{"compound": "Ni4Ag", "space_group": "C2/m", "method": "LDA (VWN)", "electronic density of states near the Fermi level (within about 0.4 eV) [states/eV per atom]": 1.442, "spin polarization near EF [%]": -59.40, "highest spin moment of any atom [μ_B]": 0.660}
{"compound": "ZrNbN2", "space_group": "P4/mmm", "method": "rev-vdW-DF2", "electronic density of states near the Fermi level (within about 0.4 eV) [states/eV per atom]": 0.445}
{"compound": "Cu3Rh6SiSn2", "space_group": "Immm", "method": "GGA-PBEsol", "electronic density of states near the Fermi level (within about 0.4 eV) [states/eV per atom]": 0.498, "Hill shear modulus [GPa]": 73.98, "E_Hill [GPa]": 199.3, "Γ-point frequency of the computational cell's topmost phonon branch [cm-1]": 316.9, "ΔH_mix relative to Rh2CuSi (Fm-3m) and Rh2CuSn (Fm-3m) [meV/atom]": -0.180, "νH": 0.347}
{"compound": "Pt2Fe5Pd", "space_group": "I4/mmm", "method": "mBEEF", "electronic density of states near the Fermi level (within about 0.4 eV) [states/eV per atom]": 0.770, "spin polarization near EF [%]": -66.05, "highest spin moment of any atom [μ_B]": 3.118, "ΔH_mix relative to PtPd3 (Pm-3m) and PtFe3 (Pm-3m) [meV/atom]": -67.68}
{"compound": "ReSn4", "space_group": "I4/mmm", "method": "GGA-PBEsol", "electronic density of states near the Fermi level (within about 0.4 eV) [states/eV per atom]": 0.521, "Hill shear modulus [GPa]": 39.40, "E_Hill [GPa]": 101.6, "Γ-point frequency of the computational cell's topmost phonon branch [cm-1]": 194.7, "νH": 0.290, "longitudinal sound velocity vl (polycrystalline) [km/s]": 3.859}
{"compound": "Se4Sn2TaTe2", "space_group": "C2/m", "method": "HISS", "electronic density of states near the Fermi level (within about 0.4 eV) [states/eV per atom]": 0.211}
{"compound": "C6CrTa2Ti2V", "space_group": "C2", "method": "r²SCAN", "remark": "doubtful", "electronic density of states near the Fermi level (within about 0.4 eV) [states/eV per atom]": 0.311, "spin polarization near EF [%]": -12.32, "Γ-point frequency of the computational cell's topmost phonon branch [cm-1]": 786.6, "highest spin moment of any atom [μ_B]": 2.153}
{"compound": "PtTe2", "space_group": "P-3m1", "method": "r²SCAN", "electronic density of states near the Fermi level (within about 0.4 eV) [states/eV per atom]": 0.370}
{"compound": "Fe2Pt2Ga", "space_group": "C2/m", "method": "DFT-LDA", "electronic density of states near the Fermi level (within about 0.4 eV) [states/eV per atom]": 0.862, "spin polarization near EF [%]": -39.80, "highest spin moment of any atom [μ_B]": 2.503}
{"compound": "Ta4W4TiRu", "space_group": "P-1", "method": "DFT-LDA", "electronic density of states near the Fermi level (within about 0.4 eV) [states/eV per atom]": 0.655}
{"compound": "Fe5Si", "space_group": "C2/m", "method": "DFT-LDA", "electronic density of states near the Fermi level (within about 0.4 eV) [states/eV per atom]": 1.033, "spin polarization near EF [%]": 17.30, "highest spin moment of any atom [μ_B]": 2.241}
{"compound": "As6Hf4PbSn", "space_group": "I-42m", "system": "(100) in-plane biaxial strain of +0.8%", "method": "GGA-PBEsol", "remark": "doubtful", "electronic density of states near the Fermi level (within about 0.4 eV) [states/eV per atom]": 0.401}
{"compound": "PtAgBi2", "space_group": "P-3m1", "method": "HSEsol", "electronic density of states near the Fermi level (within about 0.4 eV) [states/eV per atom]": 0.296}
{"compound": "NaLaVO4", "space_group": "P4/nmm", "method": "TASK", "remark": "not the ground state", "electronic density of states near the Fermi level (within about 0.4 eV) [states/eV per atom]": 0.274, "spin polarization near EF [%]": 99.98, "highest spin moment of any atom [μ_B]": 1.066}
{"compound": "MoS2", "space_group": "R-3m", "method": "r²SCAN", "electronic density of states near the Fermi level (within about 0.4 eV) [states/eV per atom]": 0.445}
{"compound": "Al3AuPd5Zr3", "space_group": "Imm2", "method": "r2SCAN+SOC", "electronic density of states near the Fermi level (within about 0.4 eV) [states/eV per atom]": 0.523}
{"compound": "AlN2Ti3 MAX phase", "system": "in the unit cell of Ti3GaN2", "method": "r2SCAN+D3(BJ)", "electronic density of states near the Fermi level (within about 0.4 eV) [states/eV per atom]": 0.421}
{"compound": "Co4Si", "space_group": "I4/m", "method": "HSE", "electronic density of states near the Fermi level (within about 0.4 eV) [states/eV per atom]": 0.234, "spin polarization near EF [%]": 2.57, "highest spin moment of any atom [μ_B]": 1.842}
{"compound": "CSi3Ta8", "space_group": "P-3m1", "method": "r2SCAN+SOC", "electronic density of states near the Fermi level (within about 0.4 eV) [states/eV per atom]": 0.399, "ΔH_mix relative to Ta2C (P-3m1) and Ta2Si (P-3m1) [meV/atom]": 136.5}
{"compound": "Ag4YZn2", "space_group": "I4/mmm", "method": "r2SCAN+rVV10", "electronic density of states near the Fermi level (within about 0.4 eV) [states/eV per atom]": 0.411}
{"compound": "Nb3CuAg", "space_group": "I4mm", "method": "HISS", "electronic density of states near the Fermi level (within about 0.4 eV) [states/eV per atom]": 0.447, "ΔH_mix relative to Nb3Cu2 (I4/mmm) and Nb3Ag2 (I4/mmm) [meV/atom]": 7.059}
{"compound": "Ta2Nb2Mo3Pt", "space_group": "Pmmm", "method": "r2SCAN+D3(BJ)-ATM", "electronic density of states near the Fermi level (within about 0.4 eV) [states/eV per atom]": 0.618, "ΔH_mix relative to Nb4Mo3Pt (Pmmm) and Ta4Mo3Pt (Pmmm) [meV/atom]": 1.513}
{"compound": "HfN3Y2", "space_group": "C2/m", "method": "r2SCAN+SOC", "electronic density of states near the Fermi level (within about 0.4 eV) [states/eV per atom]": 0.177}
{"compound": "AuLiPd6Pt4", "space_group": "I4/mmm", "method": "r2SCAN+rVV10", "electronic density of states near the Fermi level (within about 0.4 eV) [states/eV per atom]": 1.224}